DFT results

lanthanum bismuth arsenide (La₂BiAs) [R3̄m, #166], compare: mixture by RPBE => volume in RPBE 34.03 Å³ per atom, formation energy in RPBE -1.276 eV per atom
magnesium tantalum hydride (MgTa₃H₅) [Cm, #8], compare: mixture by RPBE => volume in RPBE 9.76 Å³ per atom, formation energy in RPBE -0.096 eV per atom